{"formula": "SnGeSi₂O₈", "sg": "#1", "xc": "DFT (PBEsol)", "remark": "doubtful: the cell and its end members may not have kept one structure", "energy relative to the composition-weighted average of GeSiO₄ and SnSiO₄ in their Pc forms [meV per atom]": 5.061}